Formula & Case & Functional & Remark & Result \\
\hline
W/o-Hf0.5Zr0.5O2/W stack in short circuit ((001)-oriented Pca2_1 film, (110)-oriented metal) & 8 cation planes thick, ordered alloy, bcc W strained to fit the film, abrupt single-domain model, polarization counted from cubic fluorite, with Sc in place of all the outermost cations and 1/2 O removed for each outermost cation at its top interface, at the bottom electrode & LDA on r2SCAN+rVV10 geometries & the same calculation in r2SCAN+rVV10 missed its lab check; includes any change in the interface's bonding & switching-induced shift of the electron injection barrier (P away from minus toward the electrode) -0.58 eV \\
a shorted capacitor of polar (Pca21) Hf0.5Zr0.5O2 (001) between CoSi2(110) electrodes & 8 cation planes thick, ordered alloy, fluorite-type CoSi2 strained to fit the film, abrupt single-domain model, polarization counted from cubic fluorite & LDA on r2SCAN+rVV10 geometries & the same calculation in r2SCAN+rVV10 missed its lab check; includes any change in the interface's bonding & switching-induced shift of the electron injection barrier (P away from minus toward the electrode) -0.41 eV \\
short-circuited Cr(001)/PbTiO3(001)/Cr(001) capacitor with a tetragonal P4mm film & 16 cation planes thick, ending in TiO2 below and PbO above, bcc Cr strained to fit the film, abrupt single-domain model, at the top electrode & LDA on r2SCAN+rVV10 geometries & the same calculation in r2SCAN+rVV10 missed its lab check; carriers spilled into the film in r2SCAN+rVV10, so barriers and fields reflect a pinned band edge, not the interface; sensitive to the k-mesh; includes any change in the interface's bonding & switching-induced shift of the electron injection barrier (P away from minus toward the electrode) 0.02 eV \\
short-circuited Cr(001)/PbZr0.5Ti0.5O3(001)/Cr(001) capacitor with a tetragonal P4mm film & 16 cation planes thick, ending in (Zr,Ti)O2 below and PbO above, ordered alloy, bcc Cr strained to fit the film, abrupt single-domain model, at the top electrode & PBEsol with a finer k-mesh on r2SCAN+rVV10 geometries & the same calculation in r2SCAN+rVV10 missed its lab check; sensitive to spin; a band edge may be pinned at the Fermi level; carriers spilled into the film in r2SCAN+rVV10, so barriers and fields reflect a pinned band edge, not the interface; electrons in the film probably pin an interface's barrier; includes any change in the interface's bonding & switching-induced shift of the electron injection barrier (P away from minus toward the electrode) -0.05 eV \\
wurtzite Al0.67Sc0.33N(0001) film sandwiched between Ti-terminated TiN(111) electrodes under short-circuit conditions & 8 cation planes thick, ordered alloy with zigzag chains of the rarer cation, rock-salt TiN strained to fit the film, single domain, with 1/3 O added for each outermost cation at its top interface, at the top electrode & LDA on r2SCAN+rVV10 geometries & the same calculation in r2SCAN+rVV10 missed its lab check; the electrode is strained by up to 5.6%; an interface reacted; sensitive to spin; carriers spilled into the film in r2SCAN+rVV10, so barriers and fields reflect a pinned band edge, not the interface; includes any change in the interface's bonding & switching-induced shift of the electron injection barrier (P away from minus toward the electrode) -1.57 eV \\
Ru/o-ZrO2/Ru stack in short circuit ((111)-oriented Pca2_1 film, (0001)-oriented metal) & 6 cation planes thick, hcp Ru strained to fit the film, abrupt single-domain model, polarization counted from cubic fluorite, with 1/2 O removed and 1/2 F added for each outermost cation at its top interface, at the top electrode & TASK on r2SCAN+rVV10 geometries & the same calculation in r2SCAN+rVV10 missed its lab check; includes any change in the interface's bonding & switching-induced shift of the electron injection barrier (P away from minus toward the electrode) -0.36 eV \\
FE Hf0.5Zr0.5O2(001) (Pca2_1) between (001)-oriented rhodium plates with no voltage across them & 8-cation-plane slab with ordered cations, fcc Rh epitaxially strained to the slab, atomically abrupt contacts, no domain walls, zero of polarization at cubic fluorite & TASK on r2SCAN+rVV10 geometries & the same calculation in r2SCAN+rVV10 missed its lab check; the electrode is strained by up to 6.2%; an electrode reconstructed; includes any change in the interface's bonding & switching-induced shift of the electron injection barrier (P away from minus toward the electrode) -0.73 eV \\
wurtzite Ga0.67Sc0.33N(0001) film sandwiched between Si-terminated NiSi2(111) electrodes under short-circuit conditions & 8 cation planes, zigzag-chain alloy, strained fluorite-type NiSi2 electrodes, atomically sharp interfaces, single domain & PBEsol with a finer k-mesh on r2SCAN+rVV10 geometries & the same calculation in r2SCAN+rVV10 missed its lab check; includes any change in the interface's bonding & switching-induced shift of the electron injection barrier (P away from minus toward the electrode) 0.12 eV \\
a shorted capacitor of wurtzite AlN (0001) between V(111) electrodes & 8 cation planes thick, bcc V strained to fit the film, abrupt single-domain model & spin-polarized r2SCAN+rVV10 on geometries relaxed without spin & the same calculation in r2SCAN+rVV10 missed its lab check; an electrode reconstructed; includes any change in the interface's bonding & switching-induced shift of the electron injection barrier (P away from minus toward the electrode) 0.28 eV \\
wurtzite AlN(0001) film sandwiched between Ti-terminated TiN(111) electrodes under short-circuit conditions & 8 cation planes thick, rock-salt TiN strained to fit the film, abrupt single-domain model, with 2/3 N added for each outermost cation at its top interface, at the top electrode & TASK on r2SCAN+rVV10 geometries & the same calculation in r2SCAN+rVV10 missed its lab check; an electrode reconstructed; includes any change in the interface's bonding & switching-induced shift of the electron injection barrier (P away from minus toward the electrode) 0.24 eV \\
Ru/o-Hf0.5Zr0.5O2/Ru stack in short circuit ((111)-oriented Pca2_1 film, (0001)-oriented metal) & 6 cation planes thick, ordered alloy, hcp Ru strained to fit the film, abrupt single-domain model, polarization counted from cubic fluorite, with Zn in place of all the outermost cations and 1 O removed for each outermost cation at its top interface, at the bottom electrode & r2SCAN+rVV10 & this method missed its lab check; includes any change in the interface's bonding & switching-induced shift of the electron injection barrier (P away from minus toward the electrode) -0.13 eV; effective screening length λ_eff -0.018 Å \\
a shorted capacitor of wurtzite Al0.67Sc0.33N (0001) between Ru(0001) electrodes & 8 cation planes thick, ordered alloy with zigzag chains of the rarer cation, hcp Ru strained to fit the film, abrupt single-domain model, with 1/3 N removed for each outermost cation at its top interface, at the top electrode & LDA on r2SCAN+rVV10 geometries & the same calculation in r2SCAN+rVV10 missed its lab check; includes any change in the interface's bonding & switching-induced shift of the electron injection barrier (P away from minus toward the electrode) 0.46 eV \\
shorted capacitor of wurtzite Al0.67Sc0.33N (0001) on Ti-ended TiN(111) and under W(110) & 8 cation planes thick, ordered alloy with zigzag chains of the rarer cation, rock-salt TiN and bcc W strained to fit the film, abrupt single-domain model, at the top electrode & RPBE on r2SCAN+rVV10 geometries & the same calculation in r2SCAN+rVV10 missed its lab check; the bottom electrode is strained by up to 5.6%; includes any change in the interface's bonding & switching-induced shift of the electron injection barrier (P away from minus toward the electrode) -0.45 eV \\
shorted capacitor of polar (Pca21) Hf0.5Zr0.5O2 (001) on Ti-ended TiN(111) and under Au(111) & 8 cation planes thick, ordered alloy, rock-salt TiN and fcc Au strained to fit the film, abrupt single-domain model, polarization counted from cubic fluorite, at the top electrode & spin-polarized r2SCAN+rVV10 on geometries relaxed without spin & the same calculation in r2SCAN+rVV10 missed its lab check; an electrode reconstructed; includes any change in the interface's bonding & switching-induced shift of the electron injection barrier (P away from minus toward the electrode) -1.14 eV \\
short-circuited capacitor of tetragonal P4mm KNbO3(001) with Ru-terminated RuAl(001) electrodes & 16 cation planes thick, ending in NbO2 below and KO above, CsCl-type RuAl strained to fit the film, abrupt single-domain model, at the bottom electrode & TASK on r2SCAN+rVV10 geometries & the same calculation in r2SCAN+rVV10 missed its lab check; the electrode is strained by up to 5.8%; sensitive to the k-mesh; carriers spilled into the film in r2SCAN+rVV10, so barriers and fields reflect a pinned band edge, not the interface; includes any change in the interface's bonding & switching-induced shift of the electron injection barrier (P away from minus toward the electrode) 1.05 eV \\
short-circuited metal-insulator-metal stack (metal: Rh(111), insulator: wurtzite Ga0.67Sc0.33N(0001)) & film: 8 cation layers, single domain, alloy ordering: zigzag minority-cation chains, electrodes: FCC Rh strained to film, interfaces: abrupt & RPBE on r2SCAN+rVV10 geometries & the same calculation in r2SCAN+rVV10 missed its lab check; includes any change in the interface's bonding & switching-induced shift of the electron injection barrier (P away from minus toward the electrode) -0.28 eV \\
V/o-ZrO2/V stack in short circuit ((001)-oriented Pca2_1 film, (110)-oriented metal) & film thickness 8 cation planes, BCC V electrodes strained to the film, sharp interfaces, single domain, cubic fluorite reference for P & r2SCAN+rVV10 & this method missed its lab check; a band edge is near the Fermi level in r2SCAN+rVV10, so carriers may spill into the film; electrons in the film probably pin an interface's barrier; includes any change in the interface's bonding & switching-induced shift of the electron injection barrier (P away from minus toward the electrode) 0.61 eV \\
short-circuited WN(0001)/Al0.86B0.14N(0001)/WN(0001) capacitor with a wurtzite film and N-terminated electrodes & thickness 8 cation layers, zigzag-chain ordering of the minority cation, WN in the NiAs structure strained to the film's in-plane lattice, single domain, abrupt interfaces & TASK on r2SCAN+rVV10 geometries & the same calculation in r2SCAN+rVV10 missed its lab check; the electrode is strained by up to 5.5%; an electrode reconstructed; includes any change in the interface's bonding & switching-induced shift of the electron injection barrier (P away from minus toward the electrode) -0.61 eV \\
a shorted capacitor of polar (Pca21) HfO2 (001) between Ti-ended TiN(111) electrodes & 8 cation planes thick, rock-salt TiN strained to fit the film, abrupt single-domain model, polarization counted from cubic fluorite, with 1/2 O removed and 1/2 N added for each outermost cation at its top interface, at the top electrode & RPBE on r2SCAN+rVV10 geometries & the same calculation in r2SCAN+rVV10 missed its lab check; a band edge is near the Fermi level in r2SCAN+rVV10, so carriers may spill into the film; electrons in the film probably pin an interface's barrier; includes any change in the interface's bonding & switching-induced shift of the electron injection barrier (P away from minus toward the electrode) 1.19 eV \\
W/o-ZrO2/W stack in short circuit ((001)-oriented Pca2_1 film, (110)-oriented metal) & 8 cation planes thick, bcc W strained to fit the film, abrupt single-domain model, polarization counted from cubic fluorite, with 1/2 O added and 1/2 H added for each outermost cation at its top interface, at the top electrode & PBEsol on r2SCAN+rVV10 geometries & the same calculation in r2SCAN+rVV10 missed its lab check; includes any change in the interface's bonding & switching-induced shift of the electron injection barrier (P away from minus toward the electrode) 0.05 eV \\
a shorted capacitor of polar (Pca21) Hf0.5Zr0.5O2 (111) between Pt(111) electrodes & 6 cation planes thick, ordered alloy, fcc Pt strained to fit the film, abrupt single-domain model, polarization counted from cubic fluorite, with 1 O added for each outermost cation at its top interface, at the top electrode & TASK on r2SCAN+rVV10 geometries & the same calculation in r2SCAN+rVV10 missed its lab check; an electrode reconstructed; includes any change in the interface's bonding & switching-induced shift of the electron injection barrier (P away from minus toward the electrode) -0.34 eV \\
shorted metal-ferroelectric-metal structure of Pca2_1 Hf0.5Zr0.5O2(001) with Ti-terminated TiN(111) as top and bottom electrodes & 8 cation planes thick, ordered alloy, rock-salt TiN strained to fit the film, abrupt single-domain model, polarization counted from cubic fluorite, with Nb in place of all the outermost cations and 1/2 O added for each outermost cation at its top interface, at the top electrode & RPBE on r2SCAN+rVV10 geometries & the same calculation in r2SCAN+rVV10 missed its lab check; includes any change in the interface's bonding & switching-induced shift of the electron injection barrier (P away from minus toward the electrode) 0.29 eV \\
short-circuited metal-insulator-metal stack (metal: Pt(111), insulator: wurtzite Al0.67Sc0.33N(0001)) & 8 cation planes thick, ordered alloy with zigzag chains of the rarer cation, fcc Pt strained to fit the film, abrupt single-domain model, with W in place of the metal of the electrode's first plane at its top interface, at the top electrode & PBEsol on r2SCAN+rVV10 geometries & the same calculation in r2SCAN+rVV10 missed its lab check; an electrode reconstructed; includes any change in the interface's bonding & switching-induced shift of the electron injection barrier (P away from minus toward the electrode) -0.76 eV \\
a shorted capacitor of wurtzite Al0.86B0.14N (0001) between Mo(111) electrodes & 8 cation planes thick, ordered alloy with zigzag chains of the rarer cation, bcc Mo strained to fit the film, abrupt single-domain model & LDA on r2SCAN+rVV10 geometries & the same calculation in r2SCAN+rVV10 missed its lab check; includes any change in the interface's bonding & switching-induced shift of the electron injection barrier (P away from minus toward the electrode) 0.72 eV \\